Relaxed structures from a DFT study of Ca on Al's site at the threading edge (a-type) dislocation in AlN (P63mc)

They can include metastable forms and reference structures, such as a clean host or a free molecule. Learned potentials proposed many of the starting structures, and made any amorphous part.

The defect in the dipole's cell (Al339CaN340, charge +1, net moment 0.9 μB), relaxed in r2SCAN:
680
Lattice="26.4386 0 -0.0002 1.6211 26.9622 -0.0001 0 0 9.9566" pbc="T T T"
Al 22.221 16.177 0.003
Al 18.085 19.356 0.007
Al 19.902 22.079 0.056
N 8.99 9.064 1.826
N 20.932 19.035 1.775
N 23.557 19.038 1.805
N 24.293 21.931 1.81
N 18.899 0.196 1.9
N 22.171 0.155 1.899
N 25.484 0.27 1.897
N 2.364 0.426 1.896
N 15.573 0.386 1.899
N 5.682 0.595 1.897
N 12.259 0.574 1.899
N 8.972 0.668 1.9
N 20.556 2.825 1.894
N 23.792 2.831 1.895
N 0.632 2.938 1.895
N 17.309 2.909 1.897
N 3.946 3.102 1.898
N 14.004 3.09 1.899
N 7.305 3.307 1.902
N 10.653 3.304 1.902
N 18.999 5.524 1.893
N 22.179 5.481 1.891
N 25.369 5.519 1.892
N 2.159 5.644 1.897
N 15.792 5.647 1.899
N 5.455 5.859 1.907
N 12.507 5.868 1.907
N 8.989 6.257 1.933
N 20.657 8.189 1.884
N 23.724 8.179 1.883
N 17.614 8.294 1.885
N 26.782 8.268 1.883
N 3.347 8.456 1.88
N 14.627 8.48 1.882
N 6.224 8.744 1.857
N 11.757 8.759 1.857
N 22.198 10.877 1.876
N 25.187 10.926 1.875
N 19.218 10.963 1.878
N 1.696 11.111 1.876
N 16.281 11.157 1.881
N 4.6 11.365 1.872
N 13.379 11.39 1.874
N 7.493 11.62 1.859
N 10.485 11.628 1.86
N 20.731 13.613 1.87
N 23.683 13.575 1.866
N 17.821 13.835 1.881
N 26.602 13.763 1.872
N 3.067 14.017 1.874
N 14.911 14.056 1.879
N 5.994 14.234 1.87
N 11.983 14.25 1.872
N 8.989 14.313 1.869
N 22.223 16.218 1.861
N 25.092 16.383 1.862
N 19.344 16.488 1.885
N 1.534 16.674 1.873
N 16.442 16.729 1.882
N 4.477 16.875 1.874
N 13.495 16.902 1.879
N 7.475 16.982 1.874
N 10.496 16.991 1.876
N 26.319 19.32 1.866
N 18.078 19.383 1.888
N 2.859 19.505 1.875
N 15.09 19.549 1.884
N 5.903 19.628 1.879
N 8.977 19.678 1.881
N 12.049 19.651 1.882
N 20.026 21.982 1.855
N 27.42 22.045 1.894
N 16.888 22.129 1.897
N 4.187 22.21 1.888
N 7.376 22.31 1.888
N 10.549 22.331 1.889
N 13.716 22.27 1.892
N 22.144 24.398 1.908
N 25.543 24.576 1.9
N 2.418 24.724 1.893
N 18.741 24.666 1.899
N 15.448 24.834 1.897
N 5.705 24.881 1.893
N 8.959 24.97 1.894
N 12.194 24.954 1.895
Ca 22.191 20.938 2.272
Al 18.922 2.013 2.474
Al 22.172 1.97 2.473
Al 25.453 2.063 2.475
Al 2.318 2.216 2.476
Al 15.622 2.184 2.476
Al 5.652 2.394 2.477
Al 12.297 2.379 2.477
Al 8.977 2.48 2.477
Al 20.58 4.626 2.477
Al 23.78 4.631 2.476
Al 0.569 4.728 2.478
Al 17.372 4.71 2.478
Al 3.84 4.886 2.482
Al 14.113 4.88 2.481
Al 7.194 5.09 2.503
Al 10.762 5.093 2.501
Al 19.103 7.321 2.481
Al 22.188 7.276 2.479
Al 25.281 7.313 2.48
Al 1.913 7.432 2.482
Al 16.051 7.442 2.483
Al 4.913 7.622 2.484
Al 13.064 7.632 2.484
Al 7.74 7.92 2.487
Al 10.246 7.927 2.487
Al 20.685 9.979 2.48
Al 23.706 9.967 2.479
Al 17.692 10.09 2.481
Al 26.714 10.06 2.479
Al 3.231 10.254 2.478
Al 14.75 10.282 2.48
Al 6.131 10.523 2.475
Al 11.853 10.538 2.476
Al 8.991 10.766 2.477
Al 19.22 12.746 2.481
Al 22.199 12.652 2.478
Al 25.19 12.704 2.477
Al 1.688 12.904 2.475
Al 16.299 12.956 2.48
Al 4.595 13.155 2.475
Al 13.388 13.18 2.477
Al 7.509 13.373 2.478
Al 10.471 13.38 2.479
Al 23.7 15.327 2.478
Al 20.717 15.375 2.482
Al 26.612 15.544 2.474
Al 17.824 15.626 2.485
Al 3.067 15.81 2.474
Al 14.916 15.849 2.479
Al 6.003 16.009 2.476
Al 11.973 16.025 2.478
Al 8.987 16.083 2.477
Al 22.217 17.944 2.485
Al 25.019 18.14 2.466
Al 19.441 18.273 2.491
Al 1.441 18.463 2.472
Al 16.526 18.52 2.48
Al 4.417 18.659 2.473
Al 13.538 18.686 2.478
Al 7.452 18.763 2.474
Al 10.504 18.771 2.476
Al 25.852 21.086 2.453
Al 18.439 21.157 2.459
Al 2.632 21.282 2.468
Al 15.257 21.332 2.475
Al 5.808 21.41 2.47
Al 12.111 21.436 2.474
Al 8.965 21.462 2.473
Al 23.939 23.644 2.459
Al 20.354 23.718 2.454
Al 27.248 23.83 2.465
Al 17.044 23.921 2.47
Al 4.099 23.995 2.469
Al 7.349 24.099 2.472
Al 10.569 24.122 2.473
Al 13.788 24.061 2.473
Al 22.153 26.258 2.468
Al 25.479 26.363 2.475
Al 2.36 26.513 2.473
Al 18.814 26.456 2.475
Al 15.498 26.633 2.474
Al 5.675 26.673 2.473
Al 8.958 26.768 2.473
Al 12.216 26.754 2.474
N 7.715 7.837 4.344
N 10.272 7.842 4.344
N 8.992 10.733 4.333
N 22.208 17.91 4.332
N 25.018 18.152 4.333
N 18.918 2.031 4.386
N 22.173 1.987 4.385
N 25.451 2.082 4.385
N 2.321 2.245 4.386
N 15.621 2.205 4.388
N 5.659 2.426 4.391
N 12.293 2.406 4.392
N 8.978 2.505 4.392
N 20.581 4.637 4.381
N 23.78 4.644 4.38
N 0.567 4.745 4.382
N 17.374 4.723 4.383
N 3.84 4.911 4.387
N 14.114 4.9 4.389
N 7.223 5.132 4.397
N 10.741 5.13 4.397
N 19.106 7.318 4.373
N 22.188 7.277 4.372
N 25.278 7.314 4.371
N 1.904 7.426 4.37
N 16.062 7.432 4.371
N 4.892 7.599 4.363
N 13.089 7.607 4.365
N 20.682 9.971 4.368
N 23.708 9.961 4.366
N 26.72 10.048 4.366
N 17.686 10.075 4.369
N 3.239 10.233 4.365
N 14.745 10.261 4.369
N 6.138 10.493 4.356
N 11.848 10.508 4.357
N 22.196 12.643 4.362
N 19.207 12.731 4.366
N 25.2 12.691 4.361
N 1.703 12.885 4.363
N 16.29 12.94 4.371
N 4.611 13.132 4.362
N 13.377 13.158 4.365
N 7.519 13.351 4.353
N 10.465 13.359 4.354
N 23.705 15.316 4.35
N 20.703 15.357 4.356
N 26.618 15.534 4.358
N 17.83 15.626 4.374
N 3.077 15.791 4.363
N 14.912 15.833 4.37
N 6.012 15.994 4.361
N 11.968 16.01 4.364
N 8.989 16.071 4.361
N 19.484 18.317 4.383
N 1.44 18.451 4.359
N 16.542 18.513 4.373
N 4.418 18.651 4.366
N 13.544 18.679 4.373
N 7.454 18.759 4.368
N 10.507 18.767 4.37
N 25.785 21.064 4.398
N 18.474 21.16 4.382
N 2.606 21.286 4.382
N 15.278 21.335 4.384
N 5.8 21.419 4.378
N 12.12 21.441 4.379
N 8.967 21.47 4.377
N 23.851 23.627 4.393
N 20.397 23.719 4.379
N 27.227 23.849 4.382
N 17.057 23.937 4.388
N 4.094 24.017 4.382
N 7.35 24.118 4.381
N 10.573 24.138 4.382
N 13.795 24.076 4.385
N 22.147 26.281 4.389
N 25.465 26.366 4.391
N 2.358 26.539 4.385
N 18.819 26.468 4.389
N 5.678 26.702 4.386
N 15.498 26.655 4.388
N 8.962 26.792 4.386
N 12.217 26.776 4.387
N 22.403 20.661 4.759
Al 5.438 5.864 4.943
Al 12.524 5.87 4.942
Al 8.987 6.294 4.865
Al 18.898 0.228 4.961
Al 22.175 0.183 4.961
Al 25.481 0.287 4.963
Al 15.571 0.41 4.963
Al 2.364 0.453 4.963
Al 5.683 0.618 4.962
Al 12.256 0.596 4.962
Al 8.97 0.686 4.961
Al 20.558 2.845 4.962
Al 17.309 2.933 4.962
Al 23.795 2.853 4.962
Al 0.63 2.96 4.962
Al 3.943 3.126 4.961
Al 14.006 3.112 4.961
Al 7.305 3.33 4.955
Al 10.652 3.326 4.955
Al 19.005 5.534 4.962
Al 22.181 5.492 4.962
Al 25.365 5.532 4.961
Al 2.147 5.655 4.958
Al 15.804 5.656 4.958
Al 20.659 8.188 4.966
Al 23.724 8.179 4.965
Al 17.618 8.287 4.966
Al 26.779 8.264 4.965
Al 3.339 8.444 4.965
Al 14.636 8.466 4.966
Al 6.225 8.719 4.959
Al 11.757 8.732 4.959
Al 8.991 9.014 4.952
Al 22.197 10.869 4.968
Al 25.193 10.917 4.967
Al 19.211 10.95 4.969
Al 1.705 11.095 4.965
Al 16.274 11.14 4.968
Al 4.611 11.345 4.963
Al 13.37 11.369 4.966
Al 7.504 11.596 4.964
Al 10.476 11.603 4.964
Al 20.722 13.598 4.972
Al 23.689 13.563 4.969
Al 26.615 13.748 4.964
Al 17.814 13.822 4.969
Al 3.084 13.996 4.963
Al 14.897 14.035 4.968
Al 6.008 14.216 4.964
Al 11.971 14.231 4.967
Al 8.989 14.299 4.964
Al 22.216 16.197 4.961
Al 25.091 16.38 4.964
Al 19.365 16.496 4.97
Al 1.544 16.653 4.964
Al 16.439 16.71 4.973
Al 4.485 16.86 4.966
Al 13.489 16.885 4.97
Al 7.478 16.973 4.966
Al 10.493 16.981 4.967
Al 23.52 19.003 4.971
Al 21.044 19.151 5.042
Al 26.319 19.297 4.96
Al 18.096 19.37 4.975
Al 2.856 19.497 4.966
Al 15.097 19.537 4.973
Al 5.901 19.626 4.966
Al 12.05 19.646 4.969
Al 8.976 19.677 4.966
Al 24.003 21.82 5.014
Al 20.046 22.014 5.043
Al 16.902 22.145 4.971
Al 27.367 22.057 4.96
Al 4.173 22.223 4.965
Al 7.372 22.321 4.965
Al 10.549 22.34 4.965
Al 13.72 22.278 4.967
Al 22.149 24.457 4.958
Al 25.515 24.556 4.963
Al 2.41 24.745 4.963
Al 18.746 24.677 4.967
Al 5.704 24.902 4.963
Al 15.446 24.855 4.966
Al 8.958 24.986 4.963
Al 12.193 24.97 4.964
N 6.224 8.744 6.835
N 11.758 8.759 6.836
N 8.991 9.064 6.805
N 4.6 11.364 6.85
N 7.494 11.62 6.837
N 10.486 11.627 6.838
N 20.73 13.615 6.85
N 23.683 13.577 6.844
N 26.603 13.763 6.85
N 5.995 14.234 6.848
N 8.989 14.313 6.847
N 22.216 16.207 6.817
N 25.096 16.386 6.839
N 23.59 18.968 6.826
N 26.361 19.312 6.839
N 18.9 0.198 6.878
N 22.169 0.154 6.877
N 25.476 0.257 6.875
N 2.362 0.423 6.874
N 15.576 0.381 6.876
N 5.682 0.595 6.876
N 12.26 0.573 6.878
N 8.972 0.668 6.878
N 20.556 2.825 6.873
N 23.792 2.83 6.873
N 0.629 2.933 6.874
N 17.309 2.909 6.876
N 3.945 3.101 6.876
N 14.005 3.088 6.877
N 7.305 3.306 6.88
N 10.653 3.304 6.88
N 18.999 5.524 6.871
N 22.179 5.48 6.869
N 25.369 5.518 6.87
N 2.158 5.642 6.876
N 15.792 5.647 6.877
N 5.454 5.858 6.885
N 12.507 5.867 6.886
N 8.989 6.257 6.911
N 20.658 8.19 6.862
N 23.724 8.179 6.861
N 17.614 8.294 6.863
N 26.782 8.268 6.861
N 3.347 8.455 6.858
N 14.628 8.481 6.86
N 22.198 10.879 6.854
N 25.186 10.927 6.853
N 19.218 10.965 6.856
N 1.696 11.11 6.854
N 16.283 11.161 6.859
N 13.38 11.39 6.852
N 17.828 13.846 6.86
N 3.068 14.016 6.853
N 14.912 14.057 6.857
N 11.984 14.25 6.85
N 19.368 16.522 6.857
N 1.539 16.673 6.853
N 16.446 16.733 6.861
N 4.479 16.875 6.852
N 13.497 16.902 6.857
N 7.477 16.982 6.853
N 10.497 16.99 6.854
N 20.998 19.217 6.917
N 18.07 19.389 6.854
N 2.875 19.507 6.852
N 15.089 19.548 6.862
N 5.909 19.628 6.856
N 8.979 19.678 6.858
N 12.049 19.65 6.86
N 24.098 21.808 6.916
N 19.999 21.987 6.863
N 27.396 22.047 6.861
N 16.883 22.131 6.871
N 4.182 22.211 6.865
N 7.375 22.31 6.865
N 10.548 22.331 6.867
N 13.714 22.27 6.868
N 22.135 24.417 6.884
N 25.511 24.531 6.875
N 18.755 24.647 6.877
N 2.41 24.719 6.872
N 15.45 24.833 6.876
N 5.704 24.88 6.871
N 8.958 24.97 6.872
N 12.195 24.954 6.873
Al 22.66 20.523 7.345
Al 22.235 17.914 7.448
Al 19.457 18.32 7.45
Al 18.414 21.15 7.438
Al 25.865 21.058 7.426
Al 2.626 21.282 7.441
Al 15.252 21.331 7.448
Al 5.806 21.411 7.447
Al 23.876 23.616 7.449
Al 27.237 23.825 7.446
Al 17.046 23.919 7.446
Al 4.097 23.995 7.448
Al 7.349 24.099 7.45
Al 22.151 26.264 7.449
Al 25.468 26.339 7.448
Al 18.819 26.45 7.447
Al 18.922 2.014 7.453
Al 22.173 1.968 7.452
Al 25.449 2.056 7.453
Al 2.317 2.214 7.454
Al 15.624 2.182 7.453
Al 5.651 2.394 7.455
Al 12.298 2.379 7.455
Al 8.977 2.48 7.455
Al 20.58 4.625 7.455
Al 23.78 4.63 7.454
Al 0.568 4.725 7.456
Al 17.372 4.71 7.456
Al 3.84 4.885 7.46
Al 14.113 4.88 7.459
Al 7.194 5.09 7.482
Al 10.762 5.093 7.479
Al 19.103 7.321 7.459
Al 22.188 7.276 7.457
Al 25.281 7.313 7.458
Al 1.913 7.432 7.46
Al 16.051 7.442 7.461
Al 4.913 7.621 7.462
Al 13.065 7.633 7.462
Al 7.741 7.92 7.465
Al 10.246 7.927 7.465
Al 20.685 9.979 7.458
Al 23.706 9.968 7.457
Al 17.693 10.091 7.459
Al 26.714 10.06 7.457
Al 3.231 10.253 7.456
Al 14.752 10.284 7.458
Al 6.131 10.523 7.454
Al 11.853 10.538 7.454
Al 8.991 10.766 7.455
Al 19.22 12.748 7.459
Al 22.199 12.653 7.456
Al 25.19 12.705 7.455
Al 1.689 12.903 7.453
Al 16.304 12.962 7.457
Al 4.596 13.154 7.453
Al 13.39 13.18 7.455
Al 7.51 13.373 7.456
Al 10.472 13.38 7.457
Al 23.7 15.332 7.454
Al 20.717 15.377 7.46
Al 26.615 15.544 7.451
Al 17.839 15.644 7.457
Al 3.07 15.809 7.452
Al 14.919 15.85 7.457
Al 6.005 16.008 7.454
Al 11.974 16.024 7.457
Al 8.988 16.083 7.455
Al 25.068 18.146 7.45
Al 1.463 18.466 7.45
Al 16.528 18.523 7.459
Al 4.426 18.66 7.452
Al 13.538 18.686 7.456
Al 7.455 18.763 7.453
Al 10.505 18.771 7.454
Al 12.11 21.436 7.451
Al 8.965 21.463 7.45
Al 20.39 23.71 7.451
Al 10.569 24.122 7.451
Al 13.788 24.061 7.451
Al 2.357 26.509 7.45
Al 15.498 26.632 7.451
Al 5.674 26.673 7.451
Al 8.958 26.768 7.451
Al 12.216 26.754 7.452
N 25.278 7.314 9.35
N 1.904 7.426 9.348
N 16.061 7.431 9.35
N 4.892 7.599 9.341
N 13.088 7.607 9.343
N 7.716 7.837 9.322
N 10.271 7.842 9.322
N 20.682 9.97 9.346
N 23.708 9.959 9.345
N 26.721 10.046 9.344
N 17.685 10.073 9.347
N 3.24 10.232 9.344
N 14.744 10.26 9.347
N 6.138 10.493 9.334
N 11.848 10.507 9.335
N 8.992 10.733 9.311
N 22.197 12.64 9.34
N 19.205 12.727 9.344
N 25.203 12.687 9.338
N 1.704 12.883 9.342
N 16.287 12.936 9.347
N 4.612 13.131 9.34
N 13.375 13.157 9.343
N 7.519 13.351 9.331
N 10.465 13.358 9.332
N 23.708 15.307 9.329
N 20.703 15.351 9.339
N 26.623 15.529 9.336
N 17.822 15.616 9.346
N 3.08 15.789 9.342
N 14.908 15.831 9.348
N 6.013 15.993 9.34
N 11.967 16.009 9.342
N 8.989 16.071 9.339
N 22.24 17.859 9.286
N 25.05 18.142 9.316
N 19.43 18.276 9.322
N 1.455 18.45 9.342
N 4.424 18.651 9.346
N 7.455 18.759 9.347
N 10.505 18.767 9.348
N 22.625 20.615 9.333
N 25.858 21.056 9.339
N 18.918 2.033 9.365
N 22.173 1.987 9.364
N 25.452 2.084 9.361
N 2.321 2.246 9.364
N 15.619 2.209 9.364
N 5.659 2.426 9.369
N 12.292 2.407 9.37
N 8.978 2.506 9.371
N 20.581 4.637 9.359
N 23.78 4.644 9.358
N 0.567 4.746 9.359
N 17.374 4.724 9.361
N 3.841 4.911 9.365
N 14.114 4.901 9.366
N 7.223 5.132 9.375
N 10.74 5.13 9.375
N 19.106 7.318 9.351
N 22.188 7.277 9.35
N 16.53 18.511 9.355
N 13.539 18.678 9.351
N 18.42 21.148 9.356
N 2.619 21.288 9.355
N 15.262 21.335 9.36
N 5.804 21.419 9.355
N 12.116 21.441 9.357
N 8.966 21.47 9.355
N 20.379 23.745 9.365
N 23.867 23.658 9.36
N 17.053 23.937 9.368
N 27.232 23.85 9.363
N 4.097 24.019 9.36
N 7.351 24.118 9.36
N 10.572 24.138 9.36
N 13.793 24.077 9.363
N 22.146 26.282 9.372
N 25.47 26.371 9.362
N 2.359 26.541 9.363
N 18.814 26.482 9.362
N 5.679 26.703 9.364
N 15.497 26.657 9.366
N 8.962 26.792 9.364
N 12.216 26.777 9.365
Al 8.987 6.294 9.843
Al 18.899 0.231 9.94
Al 22.178 0.183 9.938
Al 25.482 0.291 9.939
Al 15.567 0.418 9.942
Al 2.365 0.454 9.941
Al 5.683 0.619 9.94
Al 12.254 0.598 9.941
Al 8.97 0.686 9.94
Al 20.559 2.845 9.94
Al 17.309 2.934 9.94
Al 23.796 2.854 9.94
Al 0.63 2.961 9.939
Al 3.944 3.127 9.939
Al 14.004 3.114 9.939
Al 7.305 3.33 9.934
Al 10.651 3.327 9.933
Al 19.005 5.534 9.94
Al 22.181 5.492 9.94
Al 25.366 5.531 9.939
Al 2.147 5.655 9.936
Al 15.804 5.656 9.936
Al 5.438 5.864 9.921
Al 12.523 5.871 9.92
Al 20.659 8.187 9.944
Al 23.724 8.178 9.943
Al 17.618 8.286 9.944
Al 26.779 8.264 9.943
Al 3.34 8.444 9.944
Al 14.635 8.466 9.944
Al 6.225 8.719 9.937
Al 11.756 8.732 9.938
Al 8.991 9.014 9.931
Al 19.211 10.948 9.947
Al 22.198 10.867 9.947
Al 25.194 10.914 9.945
Al 1.706 11.094 9.943
Al 16.273 11.138 9.945
Al 4.611 11.345 9.942
Al 13.369 11.368 9.944
Al 7.504 11.596 9.942
Al 10.476 11.603 9.943
Al 20.721 13.591 9.95
Al 23.691 13.556 9.947
Al 26.616 13.746 9.943
Al 17.81 13.816 9.946
Al 3.085 13.995 9.941
Al 14.896 14.033 9.946
Al 6.008 14.215 9.943
Al 11.97 14.23 9.945
Al 8.989 14.299 9.942
Al 25.095 16.376 9.941
Al 1.547 16.652 9.94
Al 16.435 16.706 9.95
Al 4.487 16.86 9.944
Al 13.487 16.885 9.948
Al 7.479 16.973 9.944
Al 10.493 16.98 9.945
Al 21.007 19.024 9.91
Al 23.537 19.002 9.899
Al 26.334 19.298 9.934
Al 2.863 19.499 9.944
Al 5.904 19.626 9.945
Al 12.047 19.646 9.947
Al 8.976 19.677 9.945
Al 24.12 21.826 9.893
Al 27.39 22.058 9.944
Al 4.179 22.225 9.942
Al 7.373 22.322 9.943
Al 10.547 22.34 9.944
Al 13.712 22.279 9.947
Al 22.159 24.455 9.94
Al 25.521 24.568 9.941
Al 2.413 24.748 9.941
Al 18.73 24.707 9.948
Al 5.705 24.903 9.941
Al 15.442 24.858 9.944
Al 8.958 24.987 9.942
Al 12.191 24.972 9.943
Al 19.351 16.475 9.953
Al 15.089 19.537 9.951
Al 16.87 22.145 9.955
